| crystal | system | method | remark | G(products) − G(reactants) at 500 K and 1 bar [kJ mol⁻¹] | G(products) − G(reactants) at 700 K and 1 bar [kJ mol⁻¹] |
|---|---|---|---|---|---|
| gas-phase reaction Cr(CO)5(NCMe) → Cr(CO)5 + MeCN | NCMe: acetonitrile | ωB97M-V//PBE0-D3(BJ) | this method missed its lab check | 40 | 7 |
| gas-phase reaction WBr4 + NH3 → WBr3(NH2) + HBr | - | ωB97M-V//PBE0-D3(BJ) | not checked against measurements | 33 | 26 |
| gas-phase reaction AlMe2(tBu) → AlHMe2 + Me2C=CH2 | - | ωB97M-V//PBE0-D3(BJ) | not checked against measurements | 6 | -28 |